{"formula": "Bi8Se3", "sg": "R-3m", "case": "face: (0 0 1), rich: Se", "xc": "rev-vdW-DF2", "surface energy of the lowest termination of (001) at the Se-rich limit [J/m²]": 0.23, "work function of the lowest termination of (001) at the Se-rich limit [eV]": 5.28}